Compound, Symmetry, Case, Theory, Result
thiospinel CuFeCr4S8(310) surface, -, -, r2SCAN, E_surf 1.0 J/m2
TeO2F2, I41md, (110) surface, r2SCAN, ionization potential 9.3 eV
V2Mn3C3(111) surface, "C2/m, no. 12", -, r2SCAN, E_surf 1.7 J/m2
Ba3Sb2, "Pnma, no. 62", -, r²SCAN+rVV10, modulus of rigidity 15 GPa; Young's modulus 39 GPa